DFT results

## Cr<sub>8</sub>O<sub>21</sub> (space group P-1)
HSE06, on the structure from r²SCAN results
electronic permittivity: 4.02

## SrIn<sub>2</sub>P<sub>2</sub> (space group P6<sub>3</sub>/mmc)
r²SCANh results
electronic permittivity: 9.42
lowest optical vibration at Γ: 38 cm⁻¹
highest vibration at Γ, with the longitudinal shift: 321 cm⁻¹

## ZrV2O6 (space group Cm)
HSE06, on the structure from r²SCAN+U results
electronic permittivity: 5.26

## Ba<sub>8</sub>In<sub>8</sub>O<sub>19</sub> (space group Cm)
PBE0 results
electronic permittivity: 4.06
lowest optical vibration at Γ: 53 cm⁻¹
highest vibration at Γ, with the longitudinal shift: 656 cm⁻¹

## ordered ZnSn<sub>0.5</sub>Si<sub>0.5</sub>As<sub>2</sub> (space group I-4)
r²SCANh results
electronic permittivity: 11.01
lowest optical vibration at Γ: 75 cm⁻¹
highest vibration at Γ, with the longitudinal shift: 393 cm⁻¹

## Be2TeSe (space group I-42d)
DFT-r2SCAN results
electronic permittivity: 6.32
lowest optical vibration at Γ: 117 cm⁻¹
highest vibration at Γ, with the longitudinal shift: 569 cm⁻¹

## ordered Cd<sub>0.2</sub>Zn<sub>0.8</sub>O (space group Cmc2<sub>1</sub>)
DFT-r2SCAN results
electronic permittivity: 4.83
lowest optical vibration at Γ: 77 cm⁻¹
highest vibration at Γ, with the longitudinal shift: 554 cm⁻¹
mean frequency of the polar vibrations: 370 cm⁻¹

## MgHfO<sub>3</sub> (space group R3c)
DFT-r2SCAN results
electronic permittivity: 3.84
lowest optical vibration at Γ: 160 cm⁻¹
highest vibration at Γ, with the longitudinal shift: 762 cm⁻¹

## SmTmO3 (space group Pnma)
PBE0 results
electronic permittivity: 3.93
lowest optical vibration at Γ: 50 cm⁻¹
highest vibration at Γ, with the longitudinal shift: 652 cm⁻¹

## LiBeAs (space group P4/nmm)
r²SCANh results
electronic permittivity: 7.84
lowest optical vibration at Γ: 123 cm⁻¹
highest vibration at Γ, with the longitudinal shift: 576 cm⁻¹

## K2V3O8 (space group P4bm)
HSE06, on the structure from r²SCAN results
electronic permittivity: 3.17

## LaMoO<sub>4</sub> (space group C2/c)
HSE06, on the structure from r²SCAN+U results
electronic permittivity: 4.63

## LiV<sub>3</sub>O<sub>6</sub> (space group R3)
HSE06, on the structure from r²SCAN+U results
electronic permittivity: 5.92

## SrSiO<sub>3</sub> (space group P-1)
PBE0 results
electronic permittivity: 2.64
lowest optical vibration at Γ: 55 cm⁻¹
highest vibration at Γ, with the longitudinal shift: 1090 cm⁻¹

## Fe<sub>4</sub>O<sub>5</sub> (space group Cmcm)
HSE06, on the structure from r²SCAN+U results
electronic permittivity: 7.04

## TiSnO4 (space group I41md)
DFT-r2SCAN results
electronic permittivity: 5.36
lowest optical vibration at Γ: 79 cm⁻¹
highest vibration at Γ, with the longitudinal shift: 779 cm⁻¹
mean frequency of the polar vibrations: 95 cm⁻¹

## HfSiO<sub>4</sub> (space group I4<sub>1</sub>/amd)
DFT-r2SCAN results
electronic permittivity: 3.71
lowest optical vibration at Γ: 144 cm⁻¹
highest vibration at Γ, with the longitudinal shift: 1110 cm⁻¹
experimental value: HfSiO4 (phase not stated): electronic permittivity 3.8

## Ba<sub>2</sub>HgO<sub>2</sub>I<sub>2</sub> (space group C2/m)
HSEsol results
electronic permittivity: 4.08
lowest optical vibration at Γ: 54 cm⁻¹
highest vibration at Γ, with the longitudinal shift: 629 cm⁻¹

## KGe2N3 (space group Cmc21)
DFT-r2SCAN results
electronic permittivity: 4.88
lowest optical vibration at Γ: 139 cm⁻¹
highest vibration at Γ, with the longitudinal shift: 1067 cm⁻¹
mean frequency of the polar vibrations: 359 cm⁻¹

## Gd<sub>2</sub>Mo<sub>2</sub>O<sub>7</sub> (space group I4<sub>1</sub>/a)
HSE06, on the structure from r²SCAN+U results
electronic permittivity: 5.98

## ZrWO<sub>4</sub> (space group P2/c)
HSE06, on the structure from r²SCAN+U results
electronic permittivity: 5.50

## beta-ZnMoO<sub>4</sub>
DFT-r2SCAN results
electronic permittivity: 5.46
lowest optical vibration at Γ: 91 cm⁻¹
highest vibration at Γ, with the longitudinal shift: 899 cm⁻¹
lowest polar vibration: 130 cm⁻¹
static birefringence: 1.29

## chalcopyrite LiAlTe<sub>2</sub>
B3LYP results
electronic permittivity: 5.38
lowest optical vibration at Γ: 60 cm⁻¹
highest vibration at Γ, with the longitudinal shift: 341 cm⁻¹

## Sr<sub>2</sub>SnO<sub>4</sub> (space group Cmce)
DFT-HSE06 results
electronic permittivity: 3.49
lowest optical vibration at Γ: -23 cm⁻¹
highest vibration at Γ, with the longitudinal shift: 768 cm⁻¹

## BaTi4O9 (space group Pmmn)
r²SCANh results
electronic permittivity: 4.88
lowest optical vibration at Γ: 49 cm⁻¹
highest vibration at Γ, with the longitudinal shift: 969 cm⁻¹

## BaGe<sub>2</sub>O<sub>5</sub> (space group Cmce)
r²SCANh results
electronic permittivity: 3.62
lowest optical vibration at Γ: 46 cm⁻¹
highest vibration at Γ, with the longitudinal shift: 912 cm⁻¹

## Ba<sub>5</sub>Sb<sub>2</sub>O<sub>2</sub> (space group P4/mmm)
DFT-r2SCAN results
electronic permittivity: 7.49

## CaRh2O4 (space group Pnma)
r²SCAN0 results
electronic permittivity: 5.72
lowest optical vibration at Γ: 103 cm⁻¹
highest vibration at Γ, with the longitudinal shift: 741 cm⁻¹

## NdCu3Fe4O12 (space group Im-3)
PBEsol+U, on the structure from r²SCAN+U results
electronic permittivity: 14.76

## Na<sub>3</sub>Sr<sub>2</sub>TaO<sub>6</sub> (space group C2/m)
PBE0 results
electronic permittivity: 3.11
lowest optical vibration at Γ: 87 cm⁻¹
highest vibration at Γ, with the longitudinal shift: 677 cm⁻¹

## ZnAlSbTe (space group Pmn2<sub>1</sub>)
DFT-HSE06 results
electronic permittivity: 8.66
lowest optical vibration at Γ: 53 cm⁻¹
highest vibration at Γ, with the longitudinal shift: 340 cm⁻¹

## monoclinic Ba<sub>2</sub>BiTaO<sub>6</sub>
r²SCAN0 results
electronic permittivity: 4.59
lowest optical vibration at Γ: 54 cm⁻¹
highest vibration at Γ, with the longitudinal shift: 809 cm⁻¹